Calculated properties

Within r2SCAN, the (11-20) surface of InAl3N4 (space group P3m1) (6.4 Å film) is found to have a surface energy γ of 1.86 J/m^2. Within LDA, the (010) facet of C54 TiSi2 (space group Fddd, #70) (6.1 Å thick) is found to have a surface energy γ of 2.23 J/m^2. Within PBE+D3(BJ), a free-standing 2D crystal of Zr3HfSe8 (space group P-3m1, #164) (N = 2 layers) is found to have an ionisation energy of 5.48 eV. Within PBE, Ga substituting for Si (site 2 of 6) in Si6C5Ge (space group Cm) (8.33% Ga) is found to have an a of 10.92 Å, a cell parameter along the b axis of 3.150 Å, a c lattice constant of 9.664 Å, a ⟨dNN⟩ at the dopant site of 1.991 Å and a ΔV/V (per-atom volumes) of 0.576 %. Within PBE0@PBE, the (010) facet of AlGaIn4N6 (space group Cm, #8) (10.2 Å thick) is found to have an electron affinity (EA) of 3.97 eV. Within r2SCAN, a neutral Si vacancy in 3C-SiC (space group F-43m) (54-atom cell, Si-rich) (remark: doubtful: it includes the strain energy of another functional's geometry) is found to have a defect formation enthalpy ΔHf of 7.80 eV. Within PW91, a free-standing 2D crystal of As2Se3 (space group C2/m, #12) (layer number N = 1) is found to have an electron affinity (EA) of 4.39 eV. The (001) surface of rutile HfO2 (space group P42/mnm) (8.1 Å film) was studied in PBE, where its average distance from each atom to its closest neighbor equals 2.003 Å, its z_max − z_min of the slab's atomic positions equals 6.400 Å and its smallest interatomic separation equals 1.948 Å. Within PBE, AlGaInP3 (space group P3m1, #156) (remark: without LO-TO splitting) is found to have a maximum zone-center phonon frequency (no LO-TO splitting) of 425 1/cm. Within PBEsol+D3, HgCdCs2Br6 (space group P-3m1, #164) (remark: doubtful: it includes the strain energy of another functional's geometry) is found to have an E_mix (ref. CsCdBr3 and CsHgBr3, both P63/mmc) of -0.396 meV/atom. Within SevenNet-0 (machine-learned potential), Al2Sc4YN7 (space group Cm, #8) is found to have an incompressibility of 193 GPa. Within rev-vdW-DF2, Sn2Hf2S5Se3 (space group Pm, #6) is found to have a calculated band-gap energy of 0.00 eV. Cd12S9Te2Se (space group P31m) was studied in PBEsol, where its V/N equals 26.5 Å³/atom. A neutral La vacancy (next to 2 Bi and 4 Sb) in La4BiSb3 (space group Pm-3m) (32-atom cell, from the pure elements) was studied in PBEsol+D3 (remark: doubtful: it includes the strain energy of another functional's geometry), where its defect formation enthalpy ΔHf equals 5.69 eV. NbTaO5 (space group Pmm2, #25) was studied in PBEsol, where its calculated widest band gap in the vicinity of the Fermi level equals 1.601 eV and its calculated energy gap between occupied and unoccupied states equals 1.601 eV. NiCo2Nb (space group P4/mmm, #123) was studied in SevenNet-l3i5 (machine-learned potential), where its ΔHf equals -0.18 eV atom⁻¹. Within PBEsol, aluminum replacing lead (AlPb) in Ge2PbC3 (space group P3m1, #156) (1 out of 4) is found to have a D(E) averaged from about 0.4 eV below to about 0.4 eV above EF of 0.211 states/eV per atom. Within LDA, the neutral thallium self-interstitial (Tl_i) in Tl3AsSe3 (space group R3m, #160) (28-atom host supercell) is found to have a calculated widest band gap in the vicinity of the Fermi level of 0.662 eV and a calculated energy gap between occupied and unoccupied states of 0.000 eV. Experimentally, undoped Tl3AsSe3 (R3m) has a band gap of 1.3 eV. MgCN2 (space group C2/m, #12) was studied in PET-OMat-S (machine-learned potential), where its V/N equals 11.2 Å³/atom. Within PBEsol, Ag3Cd (space group P63/mmc) is found to have an a of 5.796 Å, a c lattice constant of 4.750 Å, a density of 10.48 g/cm3, an average distance from each atom to its closest neighbor of 2.882 Å and a smallest interatomic separation of 2.876 Å. Within PBE+D3(BJ), Pb substituting for Bi (site 1 of 2) in a sheet of Bi2InSbTe6 (1 in 4) (remark: doubtful: the moment doesn't fit the electron count, so bands are partly filled on this k-mesh) is found to have a M_tot per cell of 0.674 Bohr magnetons and a maximum site-projected spin moment of 0.052 Bohr magnetons. Silicon replacing phosphorus (SiP) in paraelectric CsH2PO4 (1 out of 4) was studied in PBE, where its substitution energy E_sub equals 0.74 eV. A free-standing 2D crystal of SbTaS4 was studied in HSE06, where its electron affinity (EA) equals 5.49 eV. The (010) facet of Ni2GeSi (space group Pmc21, #26) (11.2 Å thick) was studied in r²SCAN+rVV10, where its WF equals 4.45 eV. Within PBE, the (001) facet of Co (space group Fm-3m, #225) (5.3 Å thick) is found to have a D(E) averaged from about 0.2 eV below to about 0.2 eV above EF of 1.534 states/eV per atom, a spin polarisation near the Fermi level of -80.05 % and a maximum site-projected spin moment of 1.903 Bohr magnetons. Within optB86b-vdW, a substitutional platinum dopant (PtPd) in Pd (1 out of 27) (remark: doubtful: it includes the strain energy of another functional's geometry) is found to have a substitution energy E_sub of -0.12 eV. The (11-20) facet of BiPd2Sb (space group P-6m2, #187) (6.3 Å thick) was studied in MACE-MPA-0 (machine-learned potential), where its surface energy γ equals 0.70 J/m^2. Within r2SCAN, a neutral phosphorus vacancy (VP) in a sheet of AsPTe3 (30-atom host supercell) is found to have a WF of 4.92 eV. Within LDA, bronze-phase TiO2 is found to have a calculated smallest valence-to-conduction band gap at the same k-point of 2.991 eV. Measurements on TiO2 (anatase, I41/amd) find a smallest direct gap of 3.5 eV. GeAsSe (space group Pnna, #52) was studied in PBEsol+D3(BJ), where its calculated band-gap energy equals 1.22 eV. Within vdW-DF-cx, the (100) facet of stishovite (SiO2) (space group P42/mnm, #136) (4.2 Å thick) is found to have an electron affinity (EA) of 4.24 eV. Experiment gives SiO2 (amorphous) an electron affinity of 0.9 eV (298 K). Within PBEsol, a neutral sulfur vacancy (VS) (site 6 of 6) in HgCd2S3 (space group P3m1, #156) (36-atom host supercell) is found to have a calculated widest band gap in the vicinity of the Fermi level of 0.432 eV and a calculated energy gap between occupied and unoccupied states of 0.432 eV.